Calculated properties

Task: estimate the LDA result for the (110) surface of MnRuNiAl (space group F-43m) (8.2 Å film).
Answer: magnetic moment 0.9 μB/atom

Task: estimate the HSE result for a neutral Ga-site vacancy (site 1 of 2) in InGa2P3 (space group C2) (36-atom simulation cell) (remark: doubtful: the run may have ended in a false, metastable or unconverged electronic or spin state).
Answer: calculated widest gap near the Fermi level 1.895 eV and calculated gap between filled and empty levels 0.000 eV

Q: What does HSE give for Y2ZrRh3 (space group P-3m1)?
A: The density of states within about 0.4 eV of the Fermi level is 0.488 states/eV per atom.

Q: What does HSE give for the (0001) surface of MnNi3 (space group R-3m) (4.0 Å film) (remark: doubtful: it includes the strain energy of another functional's geometry)?
A: The surface energy is 1.7 J/m2.

Task: estimate the r²SCAN result for substitutional Cd on the Al site in MgTi2Ir2Co2Al (space group P-4m2) (1-in-4 replacement).
Answer: lattice constant a 4.286 Å, lattice constant c 6.043 Å, mean distance from the doped site to its 8 nearest neighbours 2.683 Å and change in volume per atom 1.331 %

Task: estimate the LDA result for PdNiGe (space group P4/nmm).
Answer: density of states within about 0.4 eV of the Fermi level 0.230 states/eV per atom

Q: What does r2SCAN+rVV10 give for a neutral Ni antisite on the Co site in MnFe5CoNi (space group Immm) (32-atom cell, μ_i = μ_i(pure element)) (remark: doubtful: it includes the strain energy of another functional's geometry)?
A: The formation energy is 0.4 eV.

Q: What does LDA give for Ag2Ga2SSe3 (space group C2)?
A: The volume is 23 Å³/atom.

Q: What does HSE give for LuB12(001) surface (space group Fm-3m) (3.7 Å thick film)?
A: The density of states within about 0.2 eV of the Fermi level is 0.221 states/eV per atom.

Task: estimate the r²SCAN result for substitutional O on the N site (next to 4 Ga) in InGa3N2As2 (space group R3m) (x_O = 25%) (remark: doubtful).
Answer: net spin moment of the cell 0.247 μB and largest spin moment on one atom 0.060 μB

Task: estimate the r²SCAN result for a two-dimensional structure of Ti3VTe8 (space group R-3m) (1-layer slab).
Answer: magnetic moment 0.1 μB/atom

Q: What does r²SCAN give for a neutral S-site vacancy (next to 2 In, 1 Mg and 1 V) in Mg2VIn3S8 (space group R-3m) (28-atom cell, μ_i = μ_i(pure element)) (remark: doubtful: the reference from which the result counts may be unsound)?
A: The formation energy is 2.1 eV.

Q: What does r2SCAN+D3(BJ) give for a neutral Pt antisite on the Se site (site 2 of 3) in Pt5S5Se3Te2 (space group P3m1) (45-atom cell, μ_i = μ_i(pure element))?
A: The formation energy is 1.0 eV.

Q: What does LDA give for CsCl-type RuSi (space group Pm-3m)?
A: The density of states within about 0.4 eV of the Fermi level is 0.152 states/eV per atom.

Task: estimate the PET-OMat-S (machine-learned potential) result for Co3NiAl3(11-20) surface (space group R3m) (6.6 Å thick film).
Answer: surface energy 1.6 J/m2

Task: estimate the rVV10 result for Ga substituting for V in MoVSe4 (space group P-3m1) (1 in 6).
Answer: density of states within about 0.4 eV of the Fermi level 0.356 states/eV per atom, spin polarisation near the Fermi level 10.01 %, net spin moment of the cell 4.575 μB and largest spin moment on one atom 0.963 μB